Q: What does HISS give for AuAgIn(110) surface [I4mm, tetragonal] (d_slab = 9.0 Å) (remark: doubtful: it includes the strain energy of another functional's geometry)?
A: The surface energy σ is 0.60 J/m^2.

Task: estimate the DFT-r2SCAN result for a neutral Al vacancy (site 3 of 4) in InGaAl2N4 [Pm] (32-atom cell) (remark: doubtful: the cell, or its vacuum, may be too small for this result).
Answer: total magnetic moment per cell 1 μ_B and maximum spin magnetic moment on a single atom 0.581 μ_B